DFT results

amorphous In-Ga-Zn-O (In:Ga:Zn = 1:4:1), nearest metal to an H on metal at an O vacancy holding one H (charge -1; with two electrons trapped on metals) by LAK on r2SCAN geometries (remark: such values missed their lab check; a learned potential made the glass; some sites may ionize in a larger cell; some sites include a lasting rearrangement of the glass; most sites are probably less stable than at charge +1) → zinc-67 quadrupolar coupling magnitude C_Q averaged across 6 sites where the atom is zinc 21.6 MHz, 6-site minimum of the magnitude of C_Q = eQV_zz/h for Zn-67 where the atom in question is Zn 9.2 MHz, maximum magnitude of the ⁶⁷Zn quadrupolar coupling constant C_Q over 6 sites where that atom is Zn 36.2 MHz, SD (1σ) of abs(C_Q) for ⁶⁷Zn over 6 Zn sites 11.2 MHz, mean magnitude of the nuclear quadrupole coupling constant C_Q of ⁶⁷Zn over the 3 sites bonded to 3 O and 1 H 20.6 MHz, mean magnitude of the nuclear quadrupole coupling constant C_Q of ⁶⁷Zn over the 3 sites bonded to 4 O and 1 H 22.5 MHz
amorphous In-Ga-Zn-O (In:Ga:Zn = 2:3:1), nearest metal to an H on metal at interstitial H (charge -1) by HSE06 on r2SCAN geometries (remark: such values missed their lab check; a learned potential made the glass; some sites include a lasting rearrangement of the glass; most sites probably have a lower form) → zinc-67 quadrupolar coupling magnitude C_Q averaged across 6 sites where the atom is zinc 22.9 MHz, 6-site minimum of the magnitude of C_Q = eQV_zz/h for Zn-67 where the atom in question is Zn 8.0 MHz, maximum magnitude of the ⁶⁷Zn quadrupolar coupling constant C_Q over 6 sites where that atom is Zn 43.4 MHz, SD (1σ) of abs(C_Q) for ⁶⁷Zn over 6 Zn sites 13.2 MHz, mean magnitude of the nuclear quadrupole coupling constant C_Q of ⁶⁷Zn over the 3 sites bonded to 3 O and 1 H 27.2 MHz, mean magnitude of the nuclear quadrupole coupling constant C_Q of ⁶⁷Zn over the 3 sites bonded to 4 O and 1 H 18.5 MHz
amorphous In-Ga-Zn-O (In:Ga:Zn = 1:2:1), nearest metal to an H on metal at interstitial H (charge -1) by HSE06 on r2SCAN geometries (remark: such values missed their lab check; a learned potential made the glass; most sites include a lasting rearrangement of the glass; most sites probably have a lower form) → zinc-67 quadrupolar coupling magnitude C_Q averaged across 12 sites where the atom is zinc 23.6 MHz, 12-site minimum of the magnitude of C_Q = eQV_zz/h for Zn-67 where the atom in question is Zn 11.5 MHz, maximum magnitude of the ⁶⁷Zn quadrupolar coupling constant C_Q over 12 sites where that atom is Zn 37.0 MHz, SD (1σ) of abs(C_Q) for ⁶⁷Zn over 12 Zn sites 7.8 MHz, mean magnitude of the nuclear quadrupole coupling constant C_Q of ⁶⁷Zn over the 9 sites bonded to 3 O and 1 H 24.2 MHz, mean magnitude of the nuclear quadrupole coupling constant C_Q of ⁶⁷Zn over the 3 sites bonded to 4 O and 1 H 21.8 MHz